First-principles data

| Crystal | Space group | Functional | Result |
|---|---|---|---|
| AuSnTe | Pca2$_{1}$ | r2SCAN+rVV10 | interband part of Im ε(ω) at a photon energy of 3 eV 21; interband part of Im ε(ω) at a photon energy of 5 eV 5.7 |
| NbPd$_{2}$Cu$_{2}$ | C2/m | r2SCAN | interband part of Im ε(ω) at a photon energy of 0.5 eV 21; interband part of Im ε(ω) at a photon energy of 0.75 eV 29; interband part of Im ε(ω) at a photon energy of 1 eV 41; interband part of Im ε(ω) at a photon energy of 1.25 eV 39; interband part of Im ε(ω) at a photon energy of 1.5 eV 35; interband part of Im ε(ω) at a photon energy of 2 eV 26 |